DFT results

[r2SCAN+rVV10//rev-vdW-DF2] H loss from cyclo[CH(CH2CH3)CH2CH2CH2CH2CH2]* to the surface, giving cyclo[C(CH2CH3)CH2CH2CH2CH2CH2]* + H*, on Mo(111) (remark: not checked against measurements): reaction energy (each species adsorbed separately) = -0.09 eV
[r2SCAN+rVV10] amorphous HfO2 with 6.7 OH per nm², reaction O-H* + Hf(MeCp)2Me(OMe) → O-Hf(MeCp)2(OMe)* + CH4 (Hf(MeCp)2Me(OMe) = methoxo(methyl)bis(methylcyclopentadienyl)hafnium) at a full inhibitor layer of acetylacetone (enol) (bound by Hacac + OH* → C5H7O2* + H2O; 3.3 per nm²), less one molecule per cell,, 1.19 nm² cell (remark: not checked against measurements; one patch of a glass that a learned potential made; the separated products may be too high): reaction energy (from the separated reactants to the separated products) = -0.99 eV
[r2SCAN+rVV10//rev-vdW-DF2] the reaction Ta(NH2)F3* → Ta(NH)F3* + H* on N-terminated ε-TaN(10-11) (remark: this method puts whole depositions too far uphill): reaction energy (each species adsorbed separately) = -1.12 eV
[rev-vdW-DF2] elementary step cyclo[C(CHCH)CHCHCHCH]* + O* -> cyclo[C(CHC)CHCHCHCH]* + OH* on the Rh(111) surface (remark: not checked against measurements): reaction energy (each species adsorbed separately) = 0.29 eV
[ωB97M-V//r2SCAN+rVV10] Ge(110) surface with its remaining dangling bonds terminated by H, reaction SiH3* → SiH* + H2(g) (elimination from an adsorbed fragment; the group's H leaves with one of its own H atoms) at two bonded surface atoms (Ge-SiH3 and Ge-H), slab model with a 1.36 nm² lateral cell (remark: not checked against measurements): reaction energy (to the separated products) = 2.23 eV, reaction energy (to the adsorbed products, before desorption) = 2.13 eV, desorption energy of the gaseous product = 0.10 eV
[PBE0-D3(BJ) on r2SCAN+rVV10 geometries] Na2Si2O5 (amorphous), reaction Na-O + H2O → Na-OH + H-O of one molecule with one Na-O bond, one site picked for a low TS, d(Na–O) = 2.48 Å, CN(attacked Na) = 4 O, CN(leaving O) = 1 Si + 3 Na, angles to the bond at O = 96°, 120°, 121° (remark: the same calculation in r2SCAN+rVV10 missed its lab check on reaction energies; a learned potential made the glass; other bonds change too; the search is unsure in glasses with a metal; includes a lasting rearrangement of the glass): reaction energy (from the free gas and the empty glass, negative if favourable) = -0.74 eV
[rev-vdW-DF2] elementary step CH2CHCHCHO* + O* → CH2CHCHCO* + OH* on Ru(0001) (remark: not checked against measurements): reaction energy (each species adsorbed separately) = 0.39 eV
[ωB97M-V//r2SCAN+rVV10] amorphous Al2O3 surface with an OH density of 7.2 nm⁻², reaction O-H* + AlMe2(OiPr) → O-AlMe2* + iPrOH (AlMe2(OiPr) = isopropoxodimethylaluminium) at a full inhibitor layer of aniline (bound by aniline + OH* → C6H6N* + H2O; 4.5 per nm²), less one molecule per cell,, 1.11 nm² of surface per supercell (remark: not checked against measurements; one patch of a glass that a learned potential made; the slab has a lower form): reaction energy (from the separated reactants to the adsorbed products) = -1.08 eV, reaction energy (from the separated reactants to the separated products) = 0.03 eV
[optB88-vdW//r2SCAN+rVV10] Cu native-oxide surrogate, Cu2O(100) with 5.6 bridging OH per square nanometer, reaction O-H* + WCl5 → O-WCl4* + HCl, 1.43 nm² of surface per supercell (remark: not checked against measurements): reaction energy (from the separated reactants to the adsorbed products) = -1.91 eV, reaction energy (from the separated reactants to the separated products) = -1.57 eV, desorption energy of the gaseous product = 0.33 eV
[r2SCAN+rVV10//rev-vdW-DF2] the reaction CH2* + O* → CH* + OH* on Co(0001) (remark: not checked against measurements): reaction energy (each species adsorbed separately) = -0.11 eV
[optB88-vdW//r2SCAN+rVV10] amorphous SiO2 with 4.1 OH per nm², reaction MoF6 → MoF5* + F* at a full inhibitor layer of bis(dimethylamino)dimethylsilane (bound by SiMe2(NMe2)2 + H* → SiC4H12N* + C2H7N; 2.1 per nm²), 1.45 nm² cell (remark: not checked against measurements; a product has no bond to the surface, and might desorb; one patch of a glass that a learned potential made; the slab has a lower form): reaction energy (from the separated reactants to the adsorbed products) = -0.88 eV
[RPBE//rev-vdW-DF2] elementary step CH3OH* + F* → CH3O* + HF* on Ir(211) (remark: not checked against measurements): reaction energy (each species adsorbed separately) = 0.04 eV
[rev-vdW-DF2] reaction Al(C2H5)(dmap)* → Al(C2H5)* + dmap* on Al/Ni-terminated NiAl(110), dmap: 1-dimethylamino-2-propoxide (remark: this method puts whole depositions too far uphill): reaction energy (each species adsorbed separately) = 0.83 eV
[rev-vdW-DF2//r2SCAN+rVV10] W(110) with a terrace F density of 0.9 per nm², etch step *WF2 + *F → WF3(g) (the W is an adatom, and takes F from the terrace), periodic surface cell, 1.13 nm² in area (remark: not checked against measurements; the open-shell product is less sure): reaction energy (to the separated products) = 5.46 eV, desorption energy of the gaseous product = 5.41 eV
[HSE06-D3(BJ)//r2SCAN+rVV10] 2×1-reconstructed Si(100) with both atoms of each dimer terminated by one H apiece, reaction Si-H* + MoOCl4 → Si-(MoOCl4·H)*, 1.18 nm² of surface per supercell (remark: not checked against measurements): reaction energy (from the separated reactants to the adsorbed products) = -0.74 eV
[rev-vdW-DF2] the reaction CH3Cl* → CH3* + Cl* on Si/Ti-terminated C54-TiSi2(131) (axes a < b < c) (remark: not checked against measurements): reaction energy (each species adsorbed separately) = -1.79 eV